First-principles data

With sX-LDA, we obtain for rock-salt BaO in Fm-3m a V/N of 19.9 A^3/atom.
Calculations on UCd2O5 in C2/c (+2% equibiaxial strain in (001)) with PBEsol (remark: without LO-TO splitting) yield a top zone-centre optical mode of 697 cm^-1.
With LDA (VWN), we obtain for UPtSn in P-62m a magnetic moment of 0.86 μB per atom.
Calculations on Ti2CuAl2 in R3m (-1% uniaxial strain along [0001]) with r²SCAN yield an average transverse strain of 0.222 %.
Calculations on Ga2AlPAs2 in Imm2 with evGW0@PBEsol yield a calculated minimum direct band gap of 2.274 eV.
With PET-MAD-S 1.6 (machine-learned potential), we obtain for Zr2Au4Cd3 in C2/m a K_0 of 106 GPa.
Calculations on Sr2UCu2S5 in C2/m (+2% uniaxial strain along [001]) with r²SCAN yield a calculated E_g of 0.00 eV.
Calculations on an isolated sheet of indium monotelluride (InTe) (in the InSe lattice) with r2SCAN+D3(BJ) yield a conduction band minimum below the vacuum level of 3.62 eV.
With PBEsol, we obtain for SrIr2Si2 in I4/mmm a heat of formation of -0.90 eV atom⁻¹.
With EAM (force field), we obtain for FeNi5 in C2/m a G_H of 75.82 GPa, an E_Hill of 197.6 GPa, a Poisson's ratio from the Hill-averaged bulk and shear moduli of 0.303, an isotropic aggregate V_P of 5.528 km/s, an aggregate shear-wave velocity V_S of 2.937 km/s and a Debye temperature (elastic) of 439.4 K.
With GLLB-SC, we obtain for AgCd2GaS4 in Pmn21 (-1.5% biaxial strain in the (001) plane) a hole conductivity effective mass (directional harmonic mean) of 0.550 m_0.
Calculations on RbBrCl2 in R-3m with LDA yield a calculated E_g of 2.27 eV.